DFT results

[HSE06] orthorhombic Sr6ThO8 [Cmmm]: theoretical band gap = 5.0 eV
[HSE06] hexagonal RbLuSe2 [P6_3/mmc]: theoretical band gap = 3.0 eV